Calculated properties

MnP-type NiSi (Pnma), interstitial B
functional: r2SCAN
binding energy of an extra boron atom to the host lattice: -2.14 eV
ΔV on adding one B atom: 6.0 Å³
difference in total cell magnetic moment (with minus without one interstitial B atom): 0.00 μB

Nb14S5 (Pnma), interstitial B
functional: r2SCAN
binding energy of an extra boron atom to the host lattice: 0.45 eV
ΔV on adding one B atom: 8.3 Å³
difference in total cell magnetic moment (with minus without one interstitial B atom): 0.00 μB

Mo3Pd13 (Amm2), interstitial B
functional: r2SCAN
binding energy of an extra boron atom to the host lattice: 0.31 eV
ΔV on adding one B atom: 9.5 Å³
difference in total cell magnetic moment (with minus without one interstitial B atom): 0.00 μB

Rh5W (Cmmm), B interstitial (B_i)
functional: r2SCAN
binding energy of an extra boron atom to the host lattice: 0.31 eV
ΔV on adding one B atom: 8.7 Å³
difference in total cell magnetic moment (with minus without one interstitial B atom): 0.00 μB

Bi8Pd4Ca3 (Pbam), B interstitial (B_i)
functional: r²SCAN+rVV10
binding energy of an extra boron atom to the host lattice: -1.88 eV
ΔV on adding one B atom: 16.6 Å³
difference in total cell magnetic moment (with minus without one interstitial B atom): 0.00 μB

titanium orthosilicate (TiSiO4) (F-43m), B interstitial (B_i)
functional: r2SCAN
remark: for that concentration alone
binding energy of an extra boron atom to the host lattice: -2.59 eV

Pd7In (I4/mmm), interstitial B
functional: r2SCAN
binding energy of an extra boron atom to the host lattice: 1.27 eV
ΔV on adding one B atom: 9.1 Å³
difference in total cell magnetic moment (with minus without one interstitial B atom): 0.00 μB

MoZrN (P4/nmm), B interstitial (B_i)
functional: r2SCAN
binding energy of an extra boron atom to the host lattice: -1.35 eV
ΔV on adding one B atom: 8.3 Å³
difference in total cell magnetic moment (with minus without one interstitial B atom): 0.00 μB

monoclinic tridymite (SiO2) (Cc), interstitial B
functional: r2SCAN
remark: with the framework broken
binding energy of an extra boron atom to the host lattice: -3.69 eV

Hf4SiN3 (P63/mmc), interstitial B
functional: r2SCAN
binding energy of an extra boron atom to the host lattice: 0.54 eV
ΔV on adding one B atom: 0.6 Å³
difference in total cell magnetic moment (with minus without one interstitial B atom): 0.00 μB

Ru2Lu2O7 (Fd-3m), B interstitial (B_i)
functional: r2SCAN
remark: may include the filling of a band
binding energy of an extra boron atom to the host lattice: 0.26 eV

ZrMg4N4 (P-1), B interstitial (B_i)
functional: r2SCAN
binding energy of an extra boron atom to the host lattice: -1.13 eV
ΔV on adding one B atom: 3.9 Å³
difference in total cell magnetic moment (with minus without one interstitial B atom): 1 μB